First-principles data

Task: estimate the r2SCAN on r2SCAN+rVV10 geometries result for a surface Ti atom (bonded to 5 N, and to N of the adsorbate; 0.2 Å above the adsorbate-free surface's top heavy atom) beside intact adsorbed NO on clean TiN(100) surface (coverage = 0.86/nm2).
Answer: ground-state QTAIM charge of Ti 1.84 e and Bader charge of Ti with the core hole (hole charge included) 1.52 e

Task: estimate the DFT (r2SCAN) result for a H–Ti defect pair (H_i–Ti_Si) in β-trisilicon tetranitride [#176] (charge +1, atom: Ti with 4 N at 1.85 to 2.00 Å and 1 H at 2.27 Å, part of the defect).
Answer: Ti Bader charge q (ground state) 2.03 e

Task: estimate the r2SCAN on r2SCAN+rVV10 geometries result for a surface Ti atom (bonded to 8 Si, and to S of the adsorbate; level with the adsorbate-free surface's top heavy atom) beside intact adsorbed EtSH on clean C54-TiSi2(001) slab (coverage = 0.64/nm2) (remark: the thin slab distorts; the surface is metastable, as it has a lower form).
Answer: ground-state QTAIM charge of Ti 1.27 e and Bader charge of Ti with the core hole (hole charge included) 0.87 e

Task: estimate the DFT (r2SCAN) result for interstitially incorporated Ti in amorphous W2C (relaxed from the largest voids, site-averaged) (remark: a learned potential made the glass).
Answer: QTAIM charge of Ti at the equilibrium position 1.41 e, atomic volume of Ti at its relaxed site from Bader analysis 8.8 Å3, magnetic moment on Ti at its relaxed site 0.0 Bohr magnetons and d_min(Ti–X) at rest, X = any neighbouring atom 2.10 Å

Q: What does r2SCAN+rVV10 give for single Ti atom on free-standing ML h-BN with an B-rich 5-7 tilt grain boundary (B-B bonds, misorientation 21.8°) (binding site reached from above the sheet)?
A: The electrons lost by Ti according to Bader charge analysis is 0.56 e, the Hirshfeld magnetic moment of Ti is 3.02 Bohr magnetons, the M_tot is 4 Bohr magnetons, the shortest Ti-N distance is 2.37 Å and the shortest Ti-B distance is 2.39 Å.

Task: estimate the DFT (r2SCAN) result for an extra Ti atom in amorphous Ta75Si25 (relaxed from the largest voids, mean over sites) (remark: a learned potential made the glass).
Answer: net atomic charge of Ti from Bader analysis, saddle point of the easiest hop 0.87 e, Bader atomic volume of Ti at the saddle point of the lowest-barrier jump 11.0 Å3, magnetic moment of Ti at the saddle point of the lowest-barrier hop 0.0 Bohr magnetons and nearest-neighbour distance of Ti at the saddle point of the lowest-barrier hop 2.45 Å

Task: estimate the DFT (r2SCAN) result for Ti on Mo's site at the stacking fault on (110) in moly disilicide [#139] (fault vector 1/4[1-11]).
Answer: Bader charge of Ti at the site nearest the fault plane 1.20 e, shortest interatomic distance from Ti at the site adjacent to the fault plane (closest site) 2.545 Å, Bader charge of Ti far from the fault 1.17 e, Ti nearest-neighbour distance far from the fault plane 2.588 Å and relaxation volume Ω_rel in the bulk-like region distant from the fault 1.4 Å3

Task: estimate the DFT (r2SCAN) result for a Ti interstitial defect in tantalum heminitride [#162].
Answer: QTAIM atomic charge q(Ti) 0.69 e, Ti magnetic moment 0.0 Bohr magnetons, relaxation volume ΔV_rel 21.1 Å3, minimum Ti-N distance 1.98 Å and minimum Ti-Ta distance 2.16 Å

Task: estimate the DFT (r2SCAN) result for Ti on Ga's site at the I2 stacking fault on (0001) in GaN [P63mc] (charge +1).
Answer: Bader charge of Ti at the site nearest the fault plane 2.04 e, shortest interatomic distance from Ti at the site adjacent to the fault plane (closest site) 1.926 Å, Bader charge of Ti far from the fault 2.05 e and Ti nearest-neighbour distance far from the fault plane 1.929 Å

Q: What does DFT (r2SCAN) give for a Ti atom (bonded to 5 N at 2.03 to 2.13 Å and 1 O at 2.14 Å; bonded to the added O; 2.2 Å into the electrode from the electrode's outer plane) at interstitial O (2.3 Å into the electrode from the electrode's outer plane) in a stack of MIM structure with a monoclinic HfO2(010) dielectric, TiN(001) electrodes and 3.7 × 10¹⁴ cm⁻² of excess O (remark: one small model of the interface; includes a wider rearrangement of the stack; atoms move off their sites)?
A: The ground-state QTAIM charge of Ti is 1.89 e.

Task: estimate the r2SCAN+rVV10 result for one Ti atom on substrate-free monolayer 1H-WSe2 with an isolated O_Se point defect in the top Se sublayer (binding site reached from above the sheet).
Answer: electrons lost by Ti according to Bader charge analysis 1.26 e, Hirshfeld magnetic moment of Ti 1.37 Bohr magnetons, M_tot 2 Bohr magnetons, shortest Ti-O distance 1.82 Å, shortest Ti-W distance 2.58 Å and shortest Ti-Se distance 2.59 Å

Task: estimate the DFT (r2SCAN) result for Ti diffusing by the vacancy mechanism in elemental tantalum [#229] (substituting for Ta, as a complex with a vacant Ta site).
Answer: titanium Bader net charge in the minimum-energy state 1.03 e, magnetic moment of Ti in the lowest-energy state 0.0 Bohr magnetons, defect-induced volume change upon relaxation, lowest-energy state -8.3 Å3 and closest Ti-Ta contact in the lowest-energy structure 2.84 Å

Task: estimate the DFT (r2SCAN) result for a Ti atom (bonded to 5 N at 2.05 to 2.16 Å; 2.2 Å from the defect's centre; 4.3 Å into the electrode from the electrode's outer plane) at an N vacancy (4.3 Å into the electrode from the electrode's outer plane) in a stack of amorphous Al2O3 layer between (001)-oriented TiN electrodes with an additional 5.2 oxygen atoms per square nanometre (remark: one small model of the interface; the stack has a lower, rebuilt form).
Answer: ground-state QTAIM charge of Ti 1.54 e

Task: estimate the DFT (r2SCAN) result for a Ti interstitial defect in tungsten hemicarbide [#162].
Answer: QTAIM atomic charge q(Ti) 1.18 e, Ti magnetic moment 0.0 Bohr magnetons, relaxation volume ΔV_rel 13.8 Å3, minimum Ti-C distance 2.22 Å and minimum Ti-W distance 2.34 Å

Task: estimate the DFT (r2SCAN) result for Ti diffusing by the vacancy mechanism in molybdenum [#229] (substituting for Mo, as a complex with a vacant Mo site).
Answer: QB(Ti, TS) from Bader charge analysis 1.21 e, m_Ti at the TS 0.0 Bohr magnetons, relaxation volume ΔV_rel at the transition state -5.7 Å3 and minimum Ti-Mo distance at the transition state 2.71 Å

Task: estimate the DFT (r2SCAN) result for interstitially incorporated Ti in amorphous Ta50N32O18 (relaxed from the largest voids, site-averaged) (remark: a learned potential made the glass).
Answer: net atomic charge of Ti from Bader analysis, saddle point of the easiest hop 1.70 e, Bader atomic volume of Ti at the saddle point of the lowest-barrier jump 9.7 Å3, magnetic moment of Ti at the saddle point of the lowest-barrier hop 0.0 Bohr magnetons and nearest-neighbour distance of Ti at the saddle point of the lowest-barrier hop 1.91 Å

Task: estimate the DFT (r2SCAN) result for interstitially incorporated Ti in amorphous Ru37Ta37N26 (relaxed from the largest voids, site-averaged) (remark: a learned potential made the glass).
Answer: net atomic charge of Ti from Bader analysis, saddle point of the easiest hop 1.49 e, Bader atomic volume of Ti at the saddle point of the lowest-barrier jump 9.2 Å3, magnetic moment of Ti at the saddle point of the lowest-barrier hop 0.0 Bohr magnetons and nearest-neighbour distance of Ti at the saddle point of the lowest-barrier hop 2.04 Å

Task: estimate the DFT (r2SCAN) result for Ti on W's site in amorphous WN (mean over sites) (remark: a learned potential made the glass).
Answer: electrons lost by Ti according to Bader charge analysis 1.73 e, atomic volume of Ti from Bader analysis 8.9 Å3, atomic magnetic moment of Ti 0.0 Bohr magnetons and NN distance around Ti 2.00 Å

Task: estimate the DFT (r2SCAN) result for a Ti atom (bonded to 5 N at 1.98 to 2.17 Å; in the electrode's outer plane) in a stack of amorphous SiO2 layer between (001)-oriented TiN electrodes with an additional 1.7 oxygen atoms per square nanometre (remark: one small model of the interface).
Answer: ground-state QTAIM charge of Ti 1.87 e

Task: estimate the r2SCAN (VASP) result for Ti on Si's site at the quadruple Shockley stacking fault (4,4) on (0001) in carborundum [#186] (4H polytype, Zhdanov notation read towards the Si face, charge state 0).
Answer: Bader charge of Ti at the site nearest the fault plane 1.8 e, minimum Ti–C separation for the site nearest the fault plane 1.999 Å, off-center displacement of Ti at the site closest to the fault plane 0.00 Å, Bader charge of Ti far from the fault 1.8 e, smallest titanium–carbon separation well away from the fault 2.001 Å and distance of the Ti atom from its ideal site in the bulk-like region far from the fault 0.05 Å

Task: estimate the DFT (r2SCAN) result for Ti on In's site at the inversion domain boundary of the type IDB* on (10-10) in indium mononitride [#186] (defect charge of +1).
Answer: Bader charge of Ti at the site nearest the fault plane 2.04 e, shortest interatomic distance from Ti at the site adjacent to the fault plane (closest site) 1.948 Å, Bader charge of Ti far from the fault 2.05 e and Ti nearest-neighbour distance far from the fault plane 1.954 Å

Task: estimate the DFT (r2SCAN) result for Ti replacing Si in nickel monosilicide [#62].
Answer: QTAIM atomic charge q(Ti) 1.45 e, Ti magnetic moment 0.0 Bohr magnetons, relaxation volume ΔV_rel 3.6 Å3, minimum Ti-Ni distance 2.35 Å and minimum Ti-Si distance 2.72 Å

Q: What does DFT (r2SCAN) give for interstitially incorporated Ti in amorphous Cu50Ta50 (relaxed from the largest voids, site-averaged) (remark: a learned potential made the glass)?
A: The QTAIM charge of Ti at the equilibrium position is 1.13 e, the atomic volume of Ti at its relaxed site from Bader analysis is 10.8 Å3, the magnetic moment on Ti at its relaxed site is 0.1 Bohr magnetons and the d_min(Ti–X) at rest, X = any neighbouring atom is 2.52 Å.

Task: estimate the rev-vdW-DF2 result for lone titanium atom on a free-standing one-layer 1H-TaS2 membrane with one vacant S column (two S atoms missing) (where the adatom comes to rest).
Answer: electrons lost by Ti according to Bader charge analysis 1.04 e, Hirshfeld magnetic moment of Ti 0.02 Bohr magnetons, M_tot 0.67 Bohr magnetons, shortest Ti-S distance 2.30 Å and shortest Ti-Ta distance 2.69 Å